crystal & system & theory & remark & net atomic charge on the attacked P (Bader) [e] & net atomic charge of the leaving O from Bader analysis [e] & q_Bader(O of the molecule) [e] & Bader charge on the transferred H atom [e] \\
\hline
borophosphosilicate glass with three B and two P to 14 Si (modelled as Si28B6P4O75) & reaction P-O + H2O → P-OH + H-O of one molecule with one P-O bond, at one 1.56 Å bond picked as typical, with the attacked P bonded to 4 O, and the leaving O to 1 P and 1 Si at an angle of 147° to the bond, at the transition state & r2SCAN+rVV10 & the glass is a bond-switching model; other bonds change too; the highest of 2 saddles; the H passes by way of another atom; a higher saddle may lie on the way & 3.73 & -1.60 & -1.26 & 0.65 \\